compound	symmetry	case	theory	remark	change in defect formation energy at -1.5% volumetric strain under hydrostatic deformation, charge state +1, Fermi level at the VBM [meV]	change in defect formation energy at +1.5% volumetric strain under hydrostatic deformation, charge state +1, Fermi level at the VBM [meV]	formation energy relative to the unstrained crystal at -2% biaxial strain in the (001) plane, most stable orientation, defect charge +1, Fermi energy at the valence band edge [meV]	formation energy relative to the unstrained crystal at +2% biaxial strain in the (001) plane, most stable orientation, defect charge +1, Fermi energy at the valence band edge [meV]	formation enthalpy change of the defect in charge state +1 with uniaxial loading along [110] to -1% strain, preferred orientation, Fermi energy at the valence-band edge [meV]	formation enthalpy change of the defect in charge state +1 with uniaxial loading along [110] to +1% strain, preferred orientation, Fermi energy at the valence-band edge [meV]
zinc-blende GaP	F-43m	Zr on Ga's site, in its lowest form at each charge	DFT-HSE06	not checked against measurements	114	-109	235	-44	98	-11